DFT results

PBE+D3(BJ) predicts that NbSnS4 (P2/m) has a D(E) averaged from about 0.2 eV below to about 0.2 eV above EF of 0.444 states/eV per atom.